{"compound": "TiCuAg2", "space_group": "Pmmn", "method": "r2SCAN", "D_calc [g/cm3]": 8.72, "decomposition energy (negative if stable) [meV/atom]": 155, "atomisation energy per atom [eV atom⁻¹]": 3.50, "D(EF) [per eV per atom]": 0.39}
{"compound": "tetragonal Os₂Hf₂La", "space_group": "I4/mmm, no. 139", "method": "r2SCAN", "D_calc [g/cm3]": 13.02, "atomisation energy per atom [eV atom⁻¹]": 6.96, "D(EF) [per eV per atom]": 0.874}
{"compound": "monoclinic KCu₃Ni₃ScP₈O₂₈", "space_group": "P2, no. 3", "method": "r²SCAN+U", "D_calc [g/cm3]": 3.93, "decomposition energy (negative if stable) [meV/atom]": 41}
{"compound": "monoclinic In₂Zn₃F₈", "space_group": "C2/m, no. 12", "method": "r²SCAN+rVV10", "D_calc [g/cm3]": 4.48, "decomposition energy (negative if stable) [meV/atom]": 62, "atomisation energy per atom [eV atom⁻¹]": 3.68}
{"compound": "orthorhombic YSmGe₂", "space_group": "Pmn2₁, no. 31", "method": "PBEsol", "D_calc [g/cm3]": 7.05, "decomposition energy (negative if stable) [meV/atom]": 3, "D(EF) [per eV per atom]": 0.48}
{"compound": "triclinic IrSn₁₄Ti₄SbO₄₀", "space_group": "P1̄, no. 2", "method": "r²SCANh", "D_calc [g/cm3]": 6.71}
{"compound": "Sr2VO4Cl", "space_group": "Pbcm", "method": "r2SCAN", "D_calc [g/cm3]": 3.83, "atomisation energy per atom [eV atom⁻¹]": 5.74}
{"compound": "orthorhombic AlIr₃Y₃", "space_group": "Cmcm, no. 63", "method": "r2SCAN", "D_calc [g/cm3]": 10.01, "decomposition energy (negative if stable) [meV/atom]": 4, "atomisation energy per atom [eV atom⁻¹]": 6.29, "D(EF) [per eV per atom]": 0.53}
{"compound": "orthorhombic InNi₂Lu₂", "space_group": "Cmmm, no. 65", "method": "r2SCAN", "D_calc [g/cm3]": 10.16, "decomposition energy (negative if stable) [meV/atom]": -28, "atomisation energy per atom [eV atom⁻¹]": 4.63, "D(EF) [per eV per atom]": 0.48}
{"compound": "rhombohedral Ba₄O₃", "space_group": "R3̄m, no. 166", "method": "r²SCAN+rVV10", "D_calc [g/cm3]": 5.49, "decomposition energy (negative if stable) [meV/atom]": 45, "atomisation energy per atom [eV atom⁻¹]": 4.86, "D(EF) [per eV per atom]": 0.40}
{"compound": "orthorhombic NaHfO₅As", "space_group": "Pna2₁, no. 33", "method": "r2SCAN", "D_calc [g/cm3]": 4.76, "decomposition energy (negative if stable) [meV/atom]": 38, "atomisation energy per atom [eV atom⁻¹]": 5.50}
{"compound": "rhombohedral Ti₃HfMg₄N₈", "space_group": "R3̄m, no. 166", "method": "r²SCAN+rVV10", "D_calc [g/cm3]": 5.47, "decomposition energy (negative if stable) [meV/atom]": 22, "atomisation energy per atom [eV atom⁻¹]": 5.83}